Computed values

At the r2SCAN meta-GGA level, Cu3ZnAl2 (space group Imma) shows a density of electronic states g(E) within roughly 0.4 eV on either side of the Fermi level of 0.168 states/eV per atom.
According to r²SCAN-L, a neutral Ir antisite on the Sc site (IrSc) (next to 4 Al, 4 Ir and 6 Sc) in Al<sub>3</sub>IrSc<sub>4</sub> (space group No. 47) (calculated in a cell of 32 atoms) has a density of electronic states g(E) within roughly 0.4 eV on either side of the Fermi level of 0.459 states/eV per atom.
According to AM05, GaRh<sub>2</sub>SiY (space group No. 129) has a density of electronic states g(E) within roughly 0.4 eV on either side of the Fermi level of 0.573 states/eV per atom.
At the r²SCAN+rVV10 level, AlV<sub>3</sub> (space group No. 223) shows a density of electronic states g(E) within roughly 0.4 eV on either side of the Fermi level of 1.425 states/eV per atom.
According to r²SCAN+SOC, Au at the Ir position (AuIr) in IrLaSr (space group No. 11) (substituted fraction x = 1/8) has a density of electronic states g(E) within roughly 0.4 eV on either side of the Fermi level of 0.608 states/eV per atom.
According to DFT (PBEsol), a neutral Cu vacancy (next to 1 Al, 4 Cu and 4 Ti) in TiCu2Al (space group P4mm) (48-atom cell) has a density of electronic states g(E) within roughly 0.4 eV on either side of the Fermi level of 0.485 states/eV per atom.
At the HSE06 hybrid DFT level, Sb substituting for Si in LaAuZn2Si (space group C2) (1 in 5) shows a density of electronic states g(E) within roughly 0.4 eV on either side of the Fermi level of 0.284 states/eV per atom.
At the r²SCAN+rVV10 level, a neutral Pt vacancy defect (VPt) in FePt (space group No. 51) (calculated in a cell of 32 atoms) shows a density of electronic states g(E) within roughly 0.4 eV on either side of the Fermi level of 0.728 states/eV per atom, a total spin moment per cell of 0.018 μB and a maximum local spin moment of 3.296 μB.